DFT results

According to harmonic transition-state theory on rev-vdW-DF2, the reaction Ru(PhEt)(chd)* + O* → Ru(cyclo[C(CHCH3)CHCHCHCHCH])(chd)* + OH* on Ru(0001) precovered with 5.0 O per nm² (1.59 nm² cell, PhEt: ethylbenzene, chd: 1,3-cyclohexadiene) (remark: this method missed its lab check on clean surfaces' barriers; may be too fast, as any rise to the separated fragments isn't counted) has a log10 of the forward rate constant in s⁻¹ at 200 °C, per site at unit coverages of -0.9, a log10 of the forward rate constant in s⁻¹ at 300 °C, per site at unit coverages of 1.7 and a log10 of the forward rate constant in s⁻¹ at 400 °C, per site at unit coverages of 3.5.

At the harmonic transition-state theory on r2SCAN+rVV10//rev-vdW-DF2 level, the reaction IrF6* → IrF5* + F* on Ir(111) (remark: the same calculation in rev-vdW-DF2 missed its lab check on barriers) shows a log10 k_fwd (s⁻¹) at 200 °C of 10.8, a log10 k_fwd (s⁻¹) at 300 °C of 11.1, a log10 k_fwd (s⁻¹) at 400 °C of 11.3, a log10 of the reverse rate coefficient in s⁻¹ per surface site at 300 °C, for unit coverages of the reacting species of 3.4 and a log10 of the reaction probability per incident gas molecule at 300 °C of 0.0.